Calculated properties

1. AuPtCaSr, (110)-oriented film, thickness of about 8 Å, with substitution of the outermost Au by Ag: DFT-HSE06 work function 2.83 eV
2. PdNb3 in Cmmm, (010) facet, film thickness 6.6 Å: r2SCAN+SOC work function 4.44 eV
3. Co6TiSi6 in P6/mmm, (10-11) facet, film thickness 10.9 Å: DFT-PBEsol work function 5.07 eV
4. Al3Au2RhHf3 in P-62m, (10-10) facet, film thickness 5.8 Å: DFT-r2SCAN work function 3.58 eV
5. Sn3Ge4C in P3m1, (11-20) facet, film thickness 10.1 Å: r2SCAN+rVV10 work function 4.72 eV
6. LaScPd2Ga2 in P-3m1, (10-10) surface, 15.4 Å film: DFT-r2SCAN work function 4.25 eV
7. V2Ti2C3N in R-3m, (11-20) facet, film thickness 5.9 Å: DFT-PBEsol work function 4.09 eV
8. Ga3CuIr4 in I4/mmm, (100) facet, film thickness 4.2 Å: DFT-PBEsol work function 5.06 eV
9. PtGe2 in Pnnm, (110) surface, 4.2 Å film: DFT-HSE06 work function 5.13 eV
10. CoPTe in P2_1/c, (110) facet, film thickness 12.2 Å: DFT-PBEsol work function 4.57 eV
11. OsCeSi3 in I4mm, (100) facet, film thickness 8.3 Å: r2SCAN+rVV10 work function 4.29 eV
12. Al3Cu2CoZrSc2 in Amm2, (010) facet, film thickness 5.7 Å: TM work function 3.26 eV
13. Al2PdPtBa in Cmme, (110) facet, film thickness 6.7 Å: HISS work function 3.32 eV
14. Zn2Sc in P6_3/mmc, (10-10) facet, film thickness 13.5 Å: DFT-PBEsol work function 3.48 eV
15. Ba2Sr6Au in Fm-3m, (111) surface, 14.1 Å film: DFT-PBEsol work function 2.60 eV
16. Cr2Pt6B, (111) film, about 14 Å thick (on the ordered crystal's own axes), with Mo for the outermost Cr: DFT-PBEsol work function 5.47 eV
17. Sc5GeS4, (110)-oriented film, thickness ≈ 12 Å, indexed as {210} in the underlying cubic cell: optB88-vdW work function 3.02 eV
18. Zn3PtBa in I4mm, (100) facet, film thickness 4.4 Å: DFT-PBEsol (remark: doubtful: the cells may differ in a second way, such as a distortion that only some of them made, so their differences needn't come from the stated change) work function 2.77 eV
19. AuScSi in P-6m2, (11-20) facet, film thickness 6.3 Å: DFT (LDA) work function 4.56 eV
20. TaRhCoZn in I-4m2, (100) surface, 6.0 Å film: HSE12+SOC work function 4.55 eV
21. Ti2Si in P6_3/mmc, (10-10) facet, film thickness 15.2 Å: DFT (LDA) work function 4.29 eV
22. Sn2Ag3Au4 in C2/m, (100) facet, film thickness 8.7 Å: DFT-r2SCAN (remark: doubtful: the cells may differ in a second way, such as a distortion that only some of them made, so their differences needn't come from the stated change) work function 4.35 eV
23. SnVS4 in C2/m, nanosheet, 2-layer stack: rVV10 work function 6.16 eV
24. ZrSc4 in I4/m, (110) facet, film thickness 5.1 Å: DFT-PBEsol work function 3.07 eV